{"compound": "Ru₃Cr(100)", "space_group": "Imm2, No. 44", "system": "5.3 Å thin film", "method": "r2SCAN", "remark": "doubtful: a missing or small moment may come from starting with too little spin, or none", "surface energy γ [J m⁻²]": 3.28}
{"compound": "beta1-trinickel silicide(311)", "system": "7.3 Å thin film", "method": "r2SCAN+rVV10", "surface energy γ [J m⁻²]": 2.87}
{"compound": "Pd₇ScGe₂(100)", "space_group": "I4/mmm, No. 139", "system": "8.0 Å thin film", "method": "optPBE-vdW", "remark": "doubtful: it includes the strain energy of another functional's geometry", "surface energy γ [J m⁻²]": 1.43}
{"compound": "V₂MgSe₄(010)", "space_group": "C2/m, No. 12", "system": "8.5 Å thin film", "method": "r2SCAN", "remark": "doubtful: it includes the strain energy of another functional's geometry", "surface energy γ [J m⁻²]": 0.63}
{"compound": "Tl2HgBr4", "space_group": "C2/m", "system": "(001) surface, 7.4 Å film", "method": "HSE06", "surface energy γ [J m⁻²]": 0.03}
{"compound": "SnZnY₂(010)", "space_group": "P2₁/m, No. 11", "system": "4.2 Å thin film", "method": "PBEsol", "surface energy γ [J m⁻²]": 1.22}
{"compound": "GaZnAg₂Sc₄(112̄0)", "space_group": "R3̄m, No. 166", "system": "4.7 Å thin film", "method": "HSE06", "remark": "doubtful: it includes the strain energy of another functional's geometry", "surface energy γ [J m⁻²]": 1.33}
{"compound": "Pt₄CoFe₃(110)", "space_group": "P4/mmm, No. 123", "system": "5.7 Å thin film", "method": "r2SCAN", "surface energy γ [J m⁻²]": 2.26}
{"compound": "PtCoSr₂O₆(100)", "space_group": "I4/m, No. 87", "system": "10.5 Å thin film", "method": "PBEsol", "surface energy γ [J m⁻²]": 1.00}
{"compound": "hexagonal close-packed aluminum(101̄1)", "system": "19.6 Å thin film", "experimental value": "Al (Fm-3m): mean surface energy = 1.14 J/m² (in ultra high vacuum or helium)", "method": "r2SCAN", "surface energy γ [J m⁻²]": 0.95}
{"compound": "IrMnBaAs₂(100)", "space_group": "I4̄m2, No. 119", "system": "7.9 Å thin film", "method": "PBEsol", "remark": "not the ground state", "surface energy γ [J m⁻²]": 0.99}
{"compound": "AlZn₅Ag₄(110)", "space_group": "P4/mmm, No. 123", "system": "3.9 Å thin film", "method": "HISS", "remark": "doubtful: it includes the strain energy of another functional's geometry", "surface energy γ [J m⁻²]": 0.93}
{"compound": "Al₂CoRh(110)", "space_group": "Fm3̄m, No. 225", "system": "8.2 Å thin film", "method": "SevenNet-l3i5 (machine-learned potential)", "surface energy γ [J m⁻²]": 1.65}
{"compound": "Ti4Al3", "space_group": "P63/m", "system": "(0001) surface, 11.2 Å film", "method": "HSE06", "remark": "doubtful: it includes the strain energy of another functional's geometry", "surface energy γ [J m⁻²]": 1.96}
{"compound": "In₃AuSr₃Ge₂(101̄0)", "space_group": "P6̄2m, No. 189", "system": "13.0 Å thin film", "method": "HSE06", "remark": "doubtful: it includes the strain energy of another functional's geometry", "surface energy γ [J m⁻²]": 0.75}
{"compound": "Y2InP", "space_group": "R-3m", "system": "(11-20) surface, 5.8 Å film", "method": "SevenNet-0 (machine-learned potential)", "surface energy γ [J m⁻²]": 0.99}
{"compound": "In₂PBi(110)", "space_group": "I4̄2d, No. 122", "system": "8.9 Å thin film", "method": "LDA", "surface energy γ [J m⁻²]": 0.54}
{"compound": "BaLaSi2", "space_group": "Cmcm", "system": "(100) surface, 4.6 Å film", "method": "PET-MAD-S 1.6 (machine-learned potential)", "surface energy γ [J m⁻²]": 0.95}
{"compound": "PdSr₂(101)", "space_group": "I4/mcm, No. 140", "system": "5.1 Å thin film", "method": "LDA", "surface energy γ [J m⁻²]": 0.70}
{"compound": "ordered HgSe₀.₂Te₀.₈(100)", "space_group": "I4̄, No. 82", "system": "10.2 Å thin film", "method": "PET-OMAD-S (machine-learned potential)", "surface energy γ [J m⁻²]": 0.24}
{"compound": "PdCo₆Fe(112̄0)", "space_group": "P3m1, No. 156", "system": "6.3 Å thin film", "method": "HSE06", "remark": "doubtful: it includes the strain energy of another functional's geometry", "surface energy γ [J m⁻²]": 1.48}
{"compound": "W₄Ti(110)", "space_group": "I4/m, No. 87", "system": "10.0 Å thin film", "method": "EAM (force field)", "surface energy γ [J m⁻²]": 3.17}
{"compound": "Hg₃CdMgTe₅(010)", "space_group": "Imm2, No. 44", "system": "6.9 Å thin film", "method": "r2SCAN", "surface energy γ [J m⁻²]": 0.24}
{"compound": "Pd₃VTi₄(110)", "space_group": "P4/mmm, No. 123", "system": "10.2 Å thin film", "method": "LDA", "remark": "doubtful: it includes the strain energy of another functional's geometry", "surface energy γ [J m⁻²]": 2.41}